{"compound": "reaction CH2C(O)O* + O* → CHC(O)O* + OH* on the Ir(111) surface", "method": "harmonic transition-state theory on rev-vdW-DF2", "remark": "this method missed its lab check on barriers", "log10(kf/s⁻¹) at 200 °C, per site at unit coverages": -1.7, "log10(kf/s⁻¹) at 300 °C, per site at unit coverages": 0.9, "log10(kf/s⁻¹) at 400 °C, per site at unit coverages": 2.7, "log10 of the reverse rate coefficient in s⁻¹ per surface site at 300 °C, for unit coverages of the reacting species": 3.3}
{"compound": "reaction Hf(N(CH3)2)N* → Hf(N(CH3)2)* + N* on Hf/N-terminated HfN(100)", "method": "harmonic transition-state theory on optB88-vdW//rev-vdW-DF2", "remark": "the same calculation in rev-vdW-DF2 missed its lab check on barriers; the program warned about an electronic state; the saddle has no imaginary mode on a rigid slab", "log₁₀ of the forward rate constant kf (s⁻¹) at 200 °C": -15.3, "log₁₀ of the forward rate constant kf (s⁻¹) at 300 °C": -10.2, "log₁₀ of the forward rate constant kf (s⁻¹) at 400 °C": -6.6, "log10 of the reverse rate coefficient in s⁻¹ per surface site at 300 °C, for unit coverages of the reacting species": 13.1}
{"compound": "reaction MoO* → Mo* + O* on Mo/Si-terminated tetragonal MoSi2(110)", "method": "harmonic transition-state theory on RPBE//rev-vdW-DF2", "remark": "only an estimate, as no saddle converged", "log₁₀ of the forward rate constant kf (s⁻¹) at 200 °C": 4.2, "log₁₀ of the forward rate constant kf (s⁻¹) at 300 °C": 5.7, "log₁₀ of the forward rate constant kf (s⁻¹) at 400 °C": 6.7, "log10 of the reverse rate coefficient in s⁻¹ per surface site at 300 °C, for unit coverages of the reacting species": 8.0}
{"compound": "dissociation step *SiH3SiH2SiH2 → *SiH3SiH2 + *SiH2 on the (111) facet of NiSi terminated by both Ni and Si", "method": "harmonic transition-state theory on RPBE//rev-vdW-DF2", "remark": "the surface itself rearranges", "log₁₀ of the forward rate constant kf (s⁻¹) at 200 °C": 6.0, "log₁₀ of the forward rate constant kf (s⁻¹) at 300 °C": 7.1, "log₁₀ of the forward rate constant kf (s⁻¹) at 400 °C": 7.8, "log10 of the reverse rate coefficient in s⁻¹ per surface site at 300 °C, for unit coverages of the reacting species": 0.9}
{"compound": "the reaction cyclo[CCHCHCHCH]* → cyclo[CCCHCHCH]* + H* on Al/Ir-terminated IrAl(110)", "method": "harmonic transition-state theory on rev-vdW-DF2", "remark": "this method missed its lab check on barriers", "log₁₀ of the forward rate constant kf (s⁻¹) at 200 °C": 9.2, "log₁₀ of the forward rate constant kf (s⁻¹) at 300 °C": 9.9, "log₁₀ of the forward rate constant kf (s⁻¹) at 400 °C": 10.4, "log10 of the reverse rate coefficient in s⁻¹ per surface site at 300 °C, for unit coverages of the reacting species": 5.1}
{"compound": "the reaction TiF4* + Al* → TiF3* + AlF* on Al-terminated γ-TiAl(110)", "method": "harmonic transition-state theory on optB88-vdW//rev-vdW-DF2", "remark": "the same calculation in rev-vdW-DF2 missed its lab check on barriers; the saddle is only one stage's, and another may be higher; DFT didn't follow the whole path", "log10(kf/s⁻¹) at 200 °C, per site at unit coverages": 8.4, "log10(kf/s⁻¹) at 300 °C, per site at unit coverages": 9.2, "log10(kf/s⁻¹) at 400 °C, per site at unit coverages": 9.7, "log10 of the reverse rate coefficient in s⁻¹ per surface site at 300 °C, for unit coverages of the reacting species": 8.8}
{"compound": "scission of SiF2I* into SiF2* and I* on the (100) face of the δ phase of Ni2Si terminated by Ni (axes b < a < c)", "method": "harmonic transition-state theory on rev-vdW-DF2", "remark": "this method missed its lab check on barriers; a bond is so stretched that an adsorbate may be little more than its pieces", "log₁₀ of the forward rate constant kf (s⁻¹) at 200 °C": 10.2, "log₁₀ of the forward rate constant kf (s⁻¹) at 300 °C": 10.7, "log₁₀ of the forward rate constant kf (s⁻¹) at 400 °C": 11.0}
{"compound": "the reaction CH3CH2CH2* → CH3CHCH2* + H* on Rh(111)", "method": "harmonic transition-state theory on r²SCAN+rVV10//rev-vdW-DF2", "remark": "the same calculation in rev-vdW-DF2 missed its lab check on barriers; the slab's lower magnetic state isn't used", "log₁₀ of the forward rate constant kf (s⁻¹) at 200 °C": 11.5, "log₁₀ of the forward rate constant kf (s⁻¹) at 300 °C": 11.8, "log₁₀ of the forward rate constant kf (s⁻¹) at 400 °C": 12.0, "log10 of the reverse rate coefficient in s⁻¹ per surface site at 300 °C, for unit coverages of the reacting species": 6.7}
{"compound": "the reaction C2H2* → CHC* + H* on Ru(0001)", "method": "harmonic transition-state theory on optB88-vdW//rev-vdW-DF2", "remark": "the same calculation in rev-vdW-DF2 missed its lab check on barriers", "log₁₀ of the forward rate constant kf (s⁻¹) at 200 °C": 6.8, "log₁₀ of the forward rate constant kf (s⁻¹) at 300 °C": 7.9, "log₁₀ of the forward rate constant kf (s⁻¹) at 400 °C": 8.8, "log10 of the reverse rate coefficient in s⁻¹ per surface site at 300 °C, for unit coverages of the reacting species": 6.9, "base-10 logarithm of the reactive sticking coefficient at 300 °C": 0.0}
{"compound": "dissociation of adsorbed cyclo[C(CH2CH3)(SiCl)CHCHCHCH] into adsorbed EtCp and SiCl on the Si-terminated (111) surface of CoSi2", "method": "harmonic transition-state theory on RPBE//rev-vdW-DF2", "log₁₀ of the forward rate constant kf (s⁻¹) at 200 °C": 7.3, "log₁₀ of the forward rate constant kf (s⁻¹) at 300 °C": 8.6, "log₁₀ of the forward rate constant kf (s⁻¹) at 400 °C": 9.5, "log10 of the reverse rate coefficient in s⁻¹ per surface site at 300 °C, for unit coverages of the reacting species": 3.1}
{"compound": "reaction AlCpCl2* → AlCpCl* + Cl* on Al-terminated θ-CuAl2(001)", "method": "harmonic transition-state theory on RPBE//rev-vdW-DF2", "remark": "the saddle has no imaginary mode on a rigid slab", "log₁₀ of the forward rate constant kf (s⁻¹) at 200 °C": 2.1, "log₁₀ of the forward rate constant kf (s⁻¹) at 300 °C": 3.5, "log₁₀ of the forward rate constant kf (s⁻¹) at 400 °C": 4.5, "log10 of the reverse rate coefficient in s⁻¹ per surface site at 300 °C, for unit coverages of the reacting species": 3.0, "base-10 logarithm of the reactive sticking coefficient at 300 °C": -6.7}
{"compound": "reaction HCOOH* + Cl* → HCOO* + HCl* on Mo(110) precovered with 5.3 Cl per nm²", "system": "1.12 nm² of surface per periodic cell", "method": "harmonic transition-state theory on optB88-vdW//rev-vdW-DF2", "remark": "the same calculation in rev-vdW-DF2 missed its lab check on clean surfaces' barriers; the layer rearranges into a higher form than its reference, and a lower one may exist; only an estimate, as no saddle converged", "log10(kf/s⁻¹) at 200 °C, per site at unit coverages": 4.1, "log10(kf/s⁻¹) at 300 °C, per site at unit coverages": 5.7, "log10(kf/s⁻¹) at 400 °C, per site at unit coverages": 6.8}